First-principles data

Cs16Ag8LaSc7Br48 [Fm-3m]
functional: HSEsol
calculated band-gap energy: 3.99 eV

rutile titanium dioxide [P42/mnm]
functional: r2SCAN
calculated band-gap energy: 2.21 eV
expt.: band gap = 3.0 eV (rutile)

hexagonal InGaO3 [P63/mmc]
functional: DD-r²SCANH with spin-orbit coupling
calculated band-gap energy: 4.42 eV
expt.: InGaO3 (β-Ga2O3 type, C2/m): band gap = 3.3 eV (approximate)

Rb3InSb2 (rubidium indium antimonide) [Ibam]
functional: HSE06 with spin-orbit coupling
calculated band-gap energy: 1.10 eV

HgBeTe2 (mercury beryllium telluride) [I-42d]
functional: HSE06
calculated band-gap energy: 1.88 eV

strontium stannate (SrSnO3) [Cmcm]
functional: HSE06
calculated band-gap energy: 3.46 eV
expt.: SrSnO3 (Pnma): band gap = 4.16 eV

NaBa4CuO4(CO3)2 [I-42m]
functional: HSE06
calculated band-gap energy: 2.85 eV

HfAsS [Immm]
functional: HSE06
calculated band-gap energy: 0.00 eV

Mg8HfPd40Sb7 (magnesium hafnium palladium antimonide) [I4/mmm]
functional: r2SCAN
calculated band-gap energy: 0.00 eV

Y6SbS4 [Cmcm]
functional: r²SCAN+rVV10
calculated band-gap energy: 0.00 eV

BaCdCl4 (barium cadmium chloride) [P4/nbm]
functional: HSE06
calculated band-gap energy: 5.45 eV

fcc calcium [Fm-3m], no spin
functional: r2SCAN
calculated band-gap energy: 0.00 eV
expt.: Ca (fcc, Fm-3m): band gap = 0 eV (a metal, no gap)